Calculated properties

Compound	Space group	System	Functional	Remark	Substitution energy E_sub [eV]
PbSe	Cmcm	Bi substituting for Se, 1 in 12	r2SCAN+rVV10	doubtful: it includes the strain energy of another functional's geometry	2.39
HfSnS2Se2	P3m1	F substituting for S (next to 3 Hf), 1 in 8	LDA	doubtful: it includes the strain energy of another functional's geometry	-1.86
rhombohedral ordered Ga0.5Al0.5	#166	Sn at the Al position, 1 out of 16	PBE	doubtful	0.52
NbMo3S8	Pmm2	Al substituting for Mo (site 1 of 3), 1 in 6	LDA	doubtful: it includes the strain energy of another functional's geometry	3.33
WO3	Cmcm	V substituting for W, 1 in 8	PET-OMAD-S (machine-learned potential)	doubtful: the cells may differ in a second way, such as a distortion that only some of them made, so their differences needn't come from the stated change	1.26
InCu3O2	R-3m	Cd substituting for In, 1 in 4	PET-OMat-S (machine-learned potential)	-	0.38
trigonal Al2 C2 Ti1 V3	#156	Cd at the Al position (next to 6 Al and 6 V), 1 out of 8	PET-OMat-S (machine-learned potential)	-	1.20
orthorhombic ordered Ge0.25Si0.75	#26	Ga at the Ge position, 1 out of 8	LDA	doubtful: it includes the strain energy of another functional's geometry	0.49
TaZrCN	P4/mmm	Se substituting for N, 1 in 8	vdW-DF-cx	doubtful: it includes the strain energy of another functional's geometry	5.35
cubic O4 Pd3 Sr1	#223	P at the O position, 1 out of 16	SevenNet-l3i5 (machine-learned potential)	-	2.36
rhombohedral Mg1 O3 Si1	#155	Sn at the Si position, 1 out of 8	PBE	-	3.36
trigonal ordered Sn0.5Ge0.25Si0.25	#156	As at the Si position (next to 4 Sn), 1 out of 8	SevenNet-l3i5 (machine-learned potential)	-	0.00
tetragonal SrTiO3	-	Zr at the Ti position, 1 out of 8	PET-OMat-S (machine-learned potential)	-	-0.68
monoclinic C1 Ge2 Si3	#8	As at the C position (site 2 of 2), 1 out of 6	r2SCAN	-	-0.77
CuPt-ordered In0.5Al0.5P	-	S at the P position (next to 3 Al and 1 In), 1 out of 14	r2SCAN	doubtful: it includes the strain energy of another functional's geometry	0.60
hexagonal Li1 Zn3	#194	Ga at the Li position, 1 out of 6	r2SCAN	doubtful	0.83
trigonal As2 Ge2 Te5	#164	Bi at the Ge position, 1 out of 8	LDA	-	0.28
tetragonal Co1 Fe1 Ni1	#107	Al at the Fe position, 1 out of 9	PBE	-	-1.02
Tl3VSe4	I-43m	I substituting for Se, 1 in 16	PBEsol	-	0.39
rhombohedral C1 Si7	#146	As at the C position, 1 out of 4	TPSS	doubtful: it includes the strain energy of another functional's geometry	-0.66
PtSeTe	P3m1	Sb substituting for Te, 1 in 9	PBE	-	0.10
Ge3Si3N8	Pm	Ga substituting for Si (site 2 of 3), 1 in 6	SevenNet-l3i5 (machine-learned potential)	-	3.14
MgTaNbO6	P-421m	W substituting for Nb, 1 in 4	r2SCAN	doubtful	2.81
Se	P3121	Si substituting for Se, 1 in 27	PBEsol+D3(BJ)	doubtful: it includes the strain energy of another functional's geometry	0.06